Computed values

RbInS2 (I4/mcm) was studied in r2SCAN meta-GGA, where its effective mass of electrons equals 0.31 m₀.
LaNbO6SrZn (P1, no. 1) was studied in DFT (PBEsol) (remark: doubtful), where its effective mass of electrons equals 2.30 m₀.
HgS4Se4Zn7 (P3m1, no. 156) was studied in r2SCAN meta-GGA, where its effective mass of electrons equals 0.15 m₀.
Within DFT (PBEsol), CdPbSTe (R3m, no. 160) is found to have an effective mass of electrons of 0.14 m₀.
BiInS3 (Cmc21, no. 36) was studied in HSE06+D3(BJ), where its effective mass of electrons equals 0.34 m₀.
Within r2SCAN meta-GGA, Ag3FSe (R3, no. 146) is found to have an effective mass of electrons of 0.51 m₀.
Within GLLB-SC, HgZn2CdTe4 (Pm) is found to have an effective mass of electrons of 0.06 m₀.
C3InNSi3 (Pm, no. 6) was studied in SCAN+rVV10, where its effective mass of electrons equals 0.43 m₀.
Al2AsCuSe2 (I-4m2, no. 119) was studied in DFT (PBEsol), where its effective mass of electrons equals 0.13 m₀.
C3HfSi2 (P3m1, no. 156) was studied in DFT (PBEsol) (remark: doubtful), where its effective mass of electrons equals 0.74 m₀.
AlAuS3Sr (Cmcm, no. 63) was studied in MS1, where its effective mass of electrons equals 0.47 m₀.
Within r2SCAN meta-GGA, Cd4HgSe6Zn (P3m1, no. 156) is found to have an effective mass of electrons of 0.07 m₀.
Within HSE06 hybrid DFT, lanthanum orthoantimonate (LaSbO4) (I41/a, no. 88) is found to have an effective mass of electrons of 0.46 m₀.
Ge3MgO4 (I4mm, no. 107) was studied in r²SCAN+rVV10, where its effective mass of electrons equals 0.50 m₀.
CuLiNa2O2 (I4/mmm, no. 139) was studied in DFT (PBEsol) (remark: doubtful: two programs disagree under PBEsol), where its effective mass of electrons equals 2.88 m₀.
BaIn2O4 (I41/amd, no. 141) was studied in DFT (PBEsol), where its effective mass of electrons equals 0.30 m₀.
Within PBEsol+D3(BJ), AgAsCsK (Ama2, no. 40) is found to have an effective mass of electrons of 0.71 m₀.
Within DFT (PBEsol), Cd2HgS4Zn (Amm2, no. 38) is found to have an effective mass of electrons of 0.09 m₀.
Within GLLB-SC, Ba3Se2Te (P-3m1, no. 164) is found to have an effective mass of electrons of 0.42 m₀.
Within AM05, Ga2N3Sc (Imm2, no. 44) is found to have an effective mass of electrons of 0.30 m₀.
Ga4SSeTe4 (P1, no. 1) was studied in vdW-DF-cx, where its effective mass of electrons equals 0.24 m₀.
Within r2SCAN meta-GGA, HfMg6O8 (Fm-3m, no. 225) is found to have an effective mass of electrons of 0.38 m₀.
Within HSE06 hybrid DFT, Na4S3Se3Zr2 (Cm, no. 8) (remark: doubtful) is found to have an effective mass of electrons of 0.90 m₀.
BSeF (P3m1) was studied in rev-vdW-DF2 (remark: doubtful), where its effective mass of electrons equals 0.40 m₀.